With HSE06 hybrid DFT, we obtain for a sheet of Ge2Sc2Se5 (P-3m1) (1 layer) a valence band maximum below the vacuum level of 6.1 eV.
With PBE0@PBE, we obtain for a (110)-oriented surface of sinoite (Si₂N₂O) (9.4 Å film) a valence band maximum below the vacuum level of 8.1 eV.